Simulation summary

low-cristobalite SiO2(101) carrying 4.9 Si-H moieties per nm², reaction Mo(PhEt)2 → Mo(PhEt)* + PhEt (Mo(PhEt)2 = bis(ethylbenzene)molybdenum), A = 1.63 nm² per cell by HSE06-D3(BJ)//r2SCAN+rVV10 (remark: not checked against measurements) → reaction energy (from the separated reactants to the separated products) 1.57 eV
Si0.5Ge0.5(100), with OH on each dimer's Si and H on its Ge, on alternate sides of the row, reaction O-H* + MoCl5 → O-MoCl4* + HCl, 1.22 nm² cell by optB88-vdW//r2SCAN+rVV10 (remark: not checked against measurements; one random arrangement of the alloy) → reaction energy (from the separated reactants to the adsorbed products) -1.33 eV, reaction energy (from the separated reactants to the separated products) -0.95 eV, desorption energy of the gaseous product 0.37 eV
Mo(110), with half a layer of O in threefold hollows (2×1), reaction MoF6 → MoF5* + F*, 1.12 nm² cell by r2SCAN+rVV10 (remark: not checked against measurements) → reaction energy (from the separated reactants to the adsorbed products) -2.63 eV
bare Ru(0001), reaction Ru(EtCp)2 → C14H17Ru* + H* (by C-H scission; Ru(EtCp)2 = bis(ethylcyclopentadienyl)ruthenium) at a full inhibitor layer of 1-octanethiol (bound by OctSH → C8H17S* + ½ H2; 5.7 per nm²), less one molecule per cell,, 1.57 nm² cell by r2SCAN+rVV10 (remark: not checked against measurements; the reference layer relaxed to a lower form) → reaction energy (from the separated reactants to the adsorbed products) 0.64 eV
amorphous HfO2 with 6.7 F per nm², reaction [C6H6N]H* + Ru(EtCp)2 → [C6H6N]Ru(EtCp)* + EtCpH (Ru(EtCp)2 = bis(ethylcyclopentadienyl)ruthenium) at a full inhibitor layer of aniline (bound by aniline → aniline*; 3.3 per nm²), less one molecule per cell,, 1.19 nm² cell by ωB97M-V//r2SCAN+rVV10 (remark: not checked against measurements; one patch of a glass that a learned potential made; other bonds change too; the slab has a lower form) → reaction energy (from the separated reactants to the adsorbed products) 1.27 eV, reaction energy (from the separated reactants to the separated products) 2.16 eV
pristine TiN(100), reaction Si2Cl6 → Si(SiCl3)Cl2* + Cl* at a full inhibitor layer of butanethiol (bound by BuSH → C4H9S* + ½ H2; 5.6 per nm²), less one molecule per cell,, A = 1.78 nm² per cell by optB88-vdW//r2SCAN+rVV10 (remark: not checked against measurements; a product has no bond to the surface, and might desorb; includes a rearrangement of the surface; other bonds change too; the inhibitors move aside, over an unknown barrier; the reference layer relaxed to a lower form) → reaction energy (from the separated reactants to the adsorbed products) -0.21 eV
β-Si3N4(0001) with 6.0 OH and 6.0 NH per nm², carrying the product of O-H* + Ru(dmpd)2 → O-Ru(dmpd)* + Hdmpd, reaction Ru(dmpd)* + H2 → RuH* + Hdmpd, 1.50 nm² cell by rev-vdW-DF2//r2SCAN+rVV10 (remark: not checked against measurements; the precursor's own reaction is doubtful; the slab has a lower form) → reaction energy (from the separated reactants to the adsorbed products) -0.10 eV, reaction energy (from the separated reactants to the separated products) 2.93 eV, reaction energy (from the separated reactants to the separated products, with the surface annealed) 2.50 eV, desorption energy of the gaseous product 3.03 eV
hydroxylated rutile SnO2(110) surface, terminal OH density 4.7 nm⁻² and bridging OH density 4.7 nm⁻², reaction O-H* + HfCl4 → O-HfCl3* + HCl at a full inhibitor layer of (dimethylamino)trimethylsilane (bound by SiMe3(NMe2) + H* → SiC3H9* + C2H7N; 2.3 per nm²), less one molecule per cell,, A = 1.29 nm² per cell by rev-vdW-DF2//r2SCAN+rVV10 (remark: not checked against measurements; sensitive to the slab's thickness) → reaction energy (from the separated reactants to the adsorbed products) -0.78 eV, reaction energy (from the separated reactants to the separated products) -0.66 eV
amorphous Al2O3 surface with an OH density of 7.2 nm⁻², reaction SiH2Cl2 → SiH2Cl* + Cl* (with one of the surface's OH pulled off it and onto the Si, so that the unit has no bond to the surface), A = 1.11 nm² per cell by HSE06-D3(BJ)//r2SCAN+rVV10 (remark: not checked against measurements; a product has no bond to the surface, and might desorb; one patch of a glass that a learned potential made; other bonds change too; the slab has a lower form) → reaction energy (from the separated reactants to the adsorbed products) -1.13 eV
GaN(0001) with every outermost Ga atom capped, 75% by OH and 25% by H2O, reaction O-H* + RuO4 → O-RuO3(OH)*, A = 1.05 nm² per cell by r2SCAN+rVV10 (remark: not checked against measurements; other bonds change too; the polar slab has an unscreened field; the slab has a lower form) → reaction energy (from the separated reactants to the adsorbed products, with the surface annealed) 0.28 eV
H-terminated Si(110) (one H per top-layer Si atom), reaction GeCl4 → GeCl3* + Cl* (opening one of the surface's Si-Si bonds), A = 1.25 nm² per cell by rev-vdW-DF2//r2SCAN+rVV10 (remark: not checked against measurements) → reaction energy (from the separated reactants to the adsorbed products) 0.49 eV
bare W(110), reaction CH3S* + H2O → MeSH + OH* at a full inhibitor layer of methanethiol (bound by MeSH → CH3S* + ½ H2; 8.1 per nm²), 1.48 nm² cell by RPBE//r2SCAN+rVV10 (remark: r2SCAN+rVV10 missed its lab check on layers' densities and losses) → reaction energy (from the separated reactants to the separated products, with the surface annealed) -0.18 eV
clean Cu(111) surface, reaction [C6H6N]* + AlCl3 → Cl* + [C6H6N]AlCl2 at a full inhibitor layer of aniline (bound by aniline → C6H6N* + ½ H2; 5.4 per nm²), less one molecule per cell,, A = 1.48 nm² per cell by r2SCAN+rVV10 (remark: not checked against measurements) → reaction energy (from the separated reactants to the separated products) -0.27 eV
W native oxide, modeled as a-WO3 with 4.1 OH/nm², reaction O-H* + MoCl5 → O-MoCl4* + HCl at a full inhibitor layer of trimethoxy(propyl)silane (bound by Si(nPr)(OMe)3 + H* → SiC5H13O2* + CH4O; 2.0 per nm²), less one molecule per cell,, A = 1.46 nm² per cell by HSE06-D3(BJ)//r2SCAN+rVV10 (remark: not checked against measurements; its electronic state is in doubt; one patch of a glass that a learned potential made) → reaction energy (from the separated reactants to the separated products) -0.60 eV
amorphous Ta2O5 surface with an OH density of 4.7 nm⁻², reaction MoCl5 → MoCl4* + Cl* at a full inhibitor layer of butanethiol (bound by BuSH + OH* → C4H9S* + H2O; 3.1 per nm²), less one molecule per cell,, A = 1.27 nm² per cell by HSE06-D3(BJ)//r2SCAN+rVV10 (remark: not checked against measurements; in the adsorbed product the ligand only bridges to the surface; one patch of a glass that a learned potential made; other bonds change too; the inhibitors move aside, over an unknown barrier; the slab has a lower form) → reaction energy (from the separated reactants to the adsorbed products) -2.37 eV
hydroxylated monoclinic ZrO2(-111), with 4.5 bridging OH per nm², carrying the product of Ru(dmbd)(CO)3 → Ru(dmbd)(CO)2* + CO, reaction Ru(dmbd)(CO)2* + H2 → RuH(CO)2(dmbd·H)*, A = 1.33 nm² per cell by ωB97M-V//r2SCAN+rVV10 (remark: not checked against measurements) → reaction energy (from the separated reactants to the adsorbed products) 0.44 eV